Calculated properties

H-terminated Ge(100)-(2×1) with one H per dimer atom, reaction Ge-H* + MgCp2 → Ge-Mg(C5H5)* + CpH (ligand exchange on a hydrogen-ended surface), periodic surface cell, 1.28 nm² | r2SCAN+rVV10 | d(H–C) at the TS (bond formed): 1.44 angstrom | d(Mg–Ge) at the TS (bond formed): 2.98 angstrom | TS bond length of the Ge–H bond that is cleaved: 1.83 angstrom | length of the shortest of 5 scissile Mg–C bonds in the TS geometry: 2.38 angstrom | length of the longest of 5 scissile Mg–C bonds in the TS geometry: 2.70 angstrom | lower bound on the imaginary mode frequency at the first-order saddle point: 760 cm^-1
hydroxylated m-HfO2(-111) (2.3 terminal OH nm⁻², 2.3 bridging OH nm⁻²), reaction O-ZnEt* + H2O → O-Zn(OH)* + C2H6 (co-reactant's ligand exchange; following O-H* + ZnEt2 → O-ZnEt* + C2H6; the grafted Zn is bonded to one O and one OH of the surface), periodic surface cell, 1.31 nm² | r2SCAN+rVV10 | d(H–C) at the TS (bond formed): 1.40 angstrom | d(Zn–O) at the TS (bond formed): 2.54 angstrom | TS bond length of the O–H bond that is cleaved: 1.27 angstrom | TS bond length of the Zn–C bond that is cleaved: 2.08 angstrom | lower bound on the imaginary mode frequency at the first-order saddle point: 1148 cm^-1